{"compound": "Ba8AgAu2N", "space_group": "Cmmm, #65", "method": "r2SCAN meta-GGA", "colour CIELAB (L*)": 73, "colour CIELAB (a*)": 6, "colour CIELAB (b*)": 11, "colour CIELAB (C*)": 13}
{"compound": "MgAg12In3", "space_group": "P4/mmm, #123", "method": "r2SCAN meta-GGA", "colour CIELAB (L*)": 92, "colour CIELAB (a*)": 2, "colour CIELAB (b*)": 12, "colour CIELAB (C*)": 12}
{"compound": "Au2GeSb", "space_group": "R-3m", "method": "r2SCAN meta-GGA", "colour CIELAB (L*)": 91, "colour CIELAB (a*)": 1, "colour CIELAB (b*)": -1, "colour CIELAB (C*)": 1}
{"compound": "Sr2CuAu3Ga4", "space_group": "P-4m2, #115", "method": "r2SCAN meta-GGA", "colour CIELAB (L*)": 86, "colour CIELAB (a*)": -1, "colour CIELAB (b*)": 3, "colour CIELAB (C*)": 3}